First-principles data

Calculations on C11H12F2O4 in C2 with r²SCAN+rVV10 yield a formation energy from the elements of -0.45 eV atom⁻¹.
Calculations on La2Ru3RhSi4 in P-4m2 with r2SCAN meta-GGA yield a formation energy from the elements of -1.00 eV atom⁻¹.
Calculations on Nb2LaSrO8 in I-4 with r2SCAN meta-GGA yield a formation energy from the elements of -3.06 eV atom⁻¹.
With r2SCAN meta-GGA, we obtain for RhZr2Ge2 in P4/mbm a formation energy from the elements of -0.91 eV atom⁻¹.
Calculations on Ba2NiMnClF7 in P21/m with r²SCAN+U yield a formation energy from the elements of -3.29 eV atom⁻¹.
Calculations on SnIn2Mg in P4mm with r2SCAN meta-GGA yield a formation energy from the elements of -0.02 eV atom⁻¹.
Calculations on NiFeP4 in P2/m with r2SCAN meta-GGA yield a formation energy from the elements of -0.42 eV atom⁻¹.
Calculations on MgCs2HF3 in Immm with r2SCAN meta-GGA yield a formation energy from the elements of -2.57 eV atom⁻¹.
With r2SCAN meta-GGA, we obtain for RuSnS in P2_1/c a formation energy from the elements of -0.35 eV atom⁻¹.
Calculations on EuZn5 in P6/mmm with r2SCAN meta-GGA yield a formation energy from the elements of -0.29 eV atom⁻¹.
Calculations on La4PTe3 in Cmmm with r²SCAN+rVV10 yield a formation energy from the elements of -1.88 eV atom⁻¹.
With r2SCAN meta-GGA, we obtain for VGe2 in Fddd a formation energy from the elements of -0.09 eV atom⁻¹.